DFT results

With r²SCAN-D4/SMD//B3LYP-D4, we obtain for the aqueous cleavage of the Si-Cl bond of Si(OSiH3)(OH)2-Cl (a cluster model of SiO2 with leftover Cl) by F⁻ (3 added explicit waters, c(etchant) = 1 mol/L, along the associative path) (remark: this method missed its lab check) a ΔG(separated reactants → reactant complex) at 25 °C of -3.5 kJ mol⁻¹, a G(TS1) − G(separated reactants) for Si–F formation at 25 °C of 19.7 kJ mol⁻¹, a ΔG(separated reactants → intermediate adduct) at 25 °C of -10.3 kJ mol⁻¹, a ΔG_TS2 relative to the free reactants (Si-Cl breaking, T = 25 °C) of -9.3 kJ mol⁻¹ and a ΔG of the product complex vs. separated reactants (25 °C) of -74.6 kJ mol⁻¹.

With ωB97M-V/C-PCM//B3LYP-D4, we obtain for the aqueous oxidation of the Si-Si bond of Si(SiH3)(PH2)(OH)-SiH3 (a cluster model of silicon with phosphorus) by HO2⁻ (microsolvated by 3 additional H2O, c(etchant) = 1 mol/L, oxidation in multiple steps) (remark: this method missed its lab check) a ΔG(separated reactants → reactant complex) at 25 °C of -19.7 kJ mol⁻¹, a G(TS1) − G(separated reactants) for Si–O formation at 25 °C of 12.9 kJ mol⁻¹, a ΔG(separated reactants → intermediate adduct) at 25 °C of -13.5 kJ mol⁻¹, a Gibbs free energy change from the separate reactants to transition state 2 (Si–O bond formation, Si–Si and O–O bond rupture, H transfer) at 25 °C of 11.1 kJ mol⁻¹ and a ΔG of the product complex vs. separated reactants (25 °C) of -547.9 kJ mol⁻¹.